DFT results

bare Co(0001), surface Co atom (bonded to 9 Co, and to C of the adsorbate; 0.1 Å above the adsorbate-free surface's top heavy atom; one of 3 alike) beside the adsorbed product of the step NMe2* → NMe* + CH3* (earlier: NMe2 is adsorbed alone), coverage 1.19 per nm²
functional: r2SCAN ΔSCF on r2SCAN+rVV10 geometries
remark: its lab check passed, but had no case like this; its calibration, in a metal, may not carry over; the product may have lower forms; about the mean of a spin-split line
Co 2p3/2 core-level binding energy (CLBE, Fermi-level reference, aligned to one measured peak): 778.37 eV